Computed values

Sr6N2Te3 in R-3c, no. 167 | r2SCAN+rVV10 and r2SCAN | mean longitudinal polar phonon: 32 meV
Ag2Nb4O11 in Cc, no. 9 | DFT (r2SCAN) | highest polar longitudinal frequency: 884 cm-1
ordered CuIn0.75Al0.25Se2 in P1, no. 1, n-type conduction | HSE06+SOC | highest power factor over relaxation time (300 K): 1.3 ×10¹⁰ W/(m K² s) | highest power factor over relaxation time (600 K): 3.4 ×10¹⁰ W/(m K² s) | highest power factor over relaxation time (900 K): 6.2 ×10¹⁰ W/(m K² s)
MgAl2Te2Se2 in C2, no. 5 | DFT (r2SCAN) | refractive indices for light polarised (at θ = 38° from z and φ = 0° from x): 2.376 | refractive indices for light polarised (at θ = 52° from z and φ = 180° from x): 2.389 | refractive indices for light polarised (along b): 2.394